According to RPBE//rev-vdW-DF2, the reaction cyclo[CH(O)CH2CH2CHCHCH2CH2CH]* → cod* + O* on Ir(100) (cod: 1,5-cyclooctadiene) has an activation barrier from the adsorbed reactant of 0.67 eV.
According to PBE0-D3(BJ)//ωB97X-D3(BJ), the gas-phase ion-pair formation e⁻ + Sn(iPr)(NMe2) → Sn(iPr)⁻ + NMe2⁺ (rearranged) + e⁻ (remark: not checked against measurements) has a thermochemical threshold energy at 0 K of 7.43 eV.
According to RPBE-D3//r2SCAN+rVV10, SiMe3Cl adsorbed on bare amorphous HfO2 (coverage 0.84 per nm², reacted: split into SiC3H9 (on O) and Cl (on Hf), 1 Si-Cl bond opened) (remark: not checked against measurements; one small patch, and a learned potential made the glass; other products may be lower) has a reactive adsorption energy from the gas (negative if exothermic) of -2.36 eV.
According to LAK on r2SCAN geometries, an O atom (bonded to 3 In and 1 Zn; 3.96 Å from the defect) at an O vacancy holding one H (charge -1; as H on metal; the missing O was bonded to 2 In and 1 Ga; nearest metals In at 2.0 Å, Ga at 2.2 Å, In at 2.3 Å, In at 3.4 Å and Ga at 3.6 Å) in amorphous In-Ga-Zn oxide (In:Ga:Zn = 3:1:1) (remark: such values missed their lab check; a learned potential made the glass; metals trap two of the electrons, and in HSE06 such forms are almost never as stable as charge +1; the sign means little, as η is near 1) has a quadrupole coupling C_Q of ¹⁷O of -2.26 MHz.
According to DFT-HSE06, interstitial N near the interface of amorphous HfO2 on amorphous In3GaZn2O8 (0.6 Å into the amorphous In3GaZn2O8 from interface 2, bonded to 2 O at charge +3, bonded to 2 Hf + 1 In + 1 O at charge -1) (remark: one site in one model; shallow levels aren't counted; includes a wider rearrangement of the stack; a more oxidized form may be more stable) has a stable charge with the Fermi level at the VBM of amorphous In3GaZn2O8 of 3 e and a stable charge with the Fermi level at the CBM of amorphous In3GaZn2O8 of 0.00 e.
According to ωB97M-V/SMD//B3LYP-D4, the first intermediate in the aqueous cleavage of the Si-O bond of SiF3-OSi(OH)F2 (a cluster model of SiO2) by water (helped by H3PO4) (3 further explicit waters, etchant at 1 mol/L, associative path; at this point: adduct) has a Si-O Wiberg bond order (bond to the leaving group) of 0.67, an intrinsic atomic orbital charge on the central Si of 2.06 e and an intrinsic atomic orbital charge on the leaving O of -1.03 e.
At the LAK level, C on O's site in a stack of monoclinic HfO2(010) between TiN(001) electrodes with 7.5 more O per nm² (9.9 Å from the electrode's outer plane at interface 1, in the monoclinic HfO2, at a site bonded to 3 Hf, 9.4×10¹³ per cm²) (remark: one site in one model; not checked against measurements) shows a formation energy at the electrode's Fermi level (against graphite and O2 molecules) of 9.41 eV.
According to r2SCAN+rVV10, the etch step (*O)Si(CH3)3 + HF(g) + H2O(g) → *OH + H2O(g) + SiF(CH3)3(g) (HF breaking the last Si-O back bond, with H2O as the proton's relay) on trimethylsilylated α-cristobalite SiO2(101) with 2.4 OSiMe3 and 2.4 OH per nm² (1.63 nm² surface cell) (remark: not checked against measurements) has a co-adsorption energy of both molecules before reaction (negative if bound) of -1.49 eV, a reaction energy (from the separated reactants to the separated products) of -0.41 eV, a reaction energy (from the separated reactants to the adsorbed products, before desorption) of -1.36 eV and a desorption energy of both gaseous products of 0.95 eV.
At the G₀W₀@r2SCAN + r2SCAN+rVV10 relaxation energies level, a Pd-on-Ge substitution in Ge4Se3S (P-1) (ordered alloy, 2i site coordinated by 1 S and 2 Se, mean distance 2.53 Å) (remark: less sure for a partly filled d or f shell; a charge may not be stable; not converged with the cell's size; not checked against measurements) shows a transition level above valence band (0/-1) of 0.62 eV and a transition level above valence band (-1/-2) of 0.78 eV.
According to PBEsol on r2SCAN+rVV10 geometries, the 180° domain wall on (11-20) in wurtzite Zn0.833Be0.167O (the armchair inversion boundary, one random arrangement of 240 sites) (remark: not checked against measurements) has a wall energy of 212 mJ/m² and a mean barrier for the wall to move one step, held flat of 153 mJ/m².
At the r2SCAN+rVV10//rev-vdW-DF2 level, the reaction Cu(P(CH3)3)(Cp)* + O* → Cu(cyclo[CCHCHCHCH])(P(CH3)3)* + OH* on Cu(111) (remark: this method puts whole depositions too far uphill; an adsorbate's ring lies on the surface, and has nearly left its metal) shows a reaction energy (each species adsorbed separately) of -0.60 eV.
According to DFT-r2SCAN, a single interstitial Ru atom in a-Ru50Ti50 (largest-void insertion with ionic relaxation, mean of the per-site values) (remark: this method missed its lab check; a learned potential made the glass; the glass settled further at some sites; some hops end in hardly any well; single hops understate the barrier to diffusion) has a barrier of the easiest single hop of 1.16 eV.
According to DFT-r2SCAN, Ge (Fd-3m) with Zn on 1.56% of the Ge sites (6.8×10²⁰ cm⁻³) (periodic array of neutral dopants, at the undoped r2SCAN lattice, site symmetry -43m) (remark: not checked against measurements) has a mean nearest-neighbor distance of Zn of 2.405 Å, a displacement of Zn from the lattice site of 0.00 Å and a mean nearest-neighbor distance of the replaced atom in the undoped host of 2.458 Å.
According to RPBE//r2SCAN+rVV10, the reaction CBr4(g) → CBr3* + Br* (dissociative adsorption; CBr3 goes to the P atom and Br to the In atom) at two top atoms that face each other across a trough (bare In and bare P) on clean InP(110) surface (1.47 nm² surface cell) (remark: r2SCAN+rVV10 missed its lab check on barriers; its electronic state is in doubt; other bonds change too) has a reverse barrier of 1.54 eV.
At the LAK with a full core hole on r2SCAN geometries level, an O atom (of a hydroxyl; neighbours Ga at 1.90 Å (which has 4 O), Ga at 2.05 Å (5 O); H at 0.984 Å; 0.98 Å from the defect) at interstitial H (charge +1; as a hydroxyl; nearest metals Ga at 2.4 Å, Ga at 2.4 Å, Ga at 2.8 Å, Zn at 3.0 Å and Ga at 3.1 Å) in amorphous In-Ga-Zn oxide (In:Ga:Zn = 1:4:1) (1 eV broadening, energy scale calibrated to ZnO's measured peak) (remark: not checked against measurements; a learned potential made the glass) shows a peak cross-section of the O K-edge absorption (the only peak) of 1.92 Mb.
At the HISS level, a P-on-Al substitution in wurtzite aluminum nitride (P6_3mc) (M_tot = 1 μ_B at q = +1, M_tot = 0 μ_B at q = 0, metastable state at q = 0) (remark: one charge is never the lowest (negative U); such values missed their lab check) shows a vertical emission energy if radiative (electron capture at charge +1) of 0.12 eV, a vertical photoionization energy (electron release from charge 0) of 4.80 eV, a vertical emission energy if radiative (hole capture at charge 0) of 1.82 eV and a vertical photoionization energy (hole release from charge +1) of 6.50 eV.